formula	system	theory	remark	result
gaseous AuMe2(PMe3)	name: dimethyl(trimethylphosphine)gold	binary-encounter-Bethe (BEB) theory on G0W0 levels//ωB97X-D3(BJ)	not checked against measurements	peak electron-impact TICS 28.4 Å²; electron impact energy at maximum σ_ion 70 eV
gaseous ZnEt2(PMe3)	name: diethyl(trimethylphosphine)zinc	binary-encounter-Bethe (BEB) theory on Hartree-Fock orbitals with an ωB97M-V threshold	this method missed its lab check	peak electron-impact TICS 26.5 Å²
gaseous GaClI2	name: chlorodiiodogallium	binary-encounter-Bethe (BEB) theory on G0W0 levels//ωB97X-D3(BJ)	this method missed its lab check	peak electron-impact TICS 16.6 Å²
gaseous W(NH2)	name: amidotungsten	binary-encounter-Bethe (BEB) theory on G0W0 levels//ωB97X-D3(BJ)	not checked against measurements; a ground state's spin is unsure	peak electron-impact TICS 10.7 Å²; electron impact energy at maximum σ_ion 56 eV
gaseous GeCl3(NSi2H6)	name: trichloro(disilylamino)germane	binary-encounter-Bethe (BEB) theory on Hartree-Fock orbitals with an ωB97M-V threshold	this method missed its lab check	peak electron-impact TICS 20.7 Å²
gaseous Bi(NH2)3	name: triamidobismuth	binary-encounter-Bethe (BEB) theory on G0W0 levels//ωB97X-D3(BJ)	this method missed its lab check	peak electron-impact TICS 13.7 Å²
gaseous ScH2(NH2)	name: amidodihydridoscandium	binary-encounter-Bethe (BEB) theory on G0W0 levels//ωB97X-D3(BJ)	not checked against measurements	peak electron-impact TICS 8.08 Å²; electron impact energy at maximum σ_ion 67 eV
gaseous Ni(C2H4)(CO)3	name: tricarbonyl(ethylene)nickel	binary-encounter-Bethe (BEB) theory on G0W0 levels//ωB97X-D3(BJ)	not checked against measurements	peak electron-impact TICS 18.5 Å²; electron impact energy at maximum σ_ion 96 eV